Computed values

When VBiO4 in P21/m is calculated with DFT (r2SCAN), the calculated density is 5.95 g/cm3, the formation energy with respect to competing phases is 18 meV atom⁻¹ and the energy of cohesion is 5.15 eV atom⁻¹. In experiments on VBiO4 (pucherite, Pbcn), the density is 6.57 g/cm³ (calculated from X-ray cell).